compound, symmetry, theory, remark, E_form [eV atom⁻¹]
In₂TeS, #46, MACE-MPA-0 (machine-learned potential), doubtful: it relaxed to a cell whose proportions differ from the given one's by over 8%, -0.36